First-principles data

Task: estimate the DFT-HSE06 result for the point defect Ge_C in LiScC2O6 (No. 148) (on 1 of 8 sublattice sites) (remark: doubtful: two programs disagree under PBEsol).
Answer: substitution energy 1.25 eV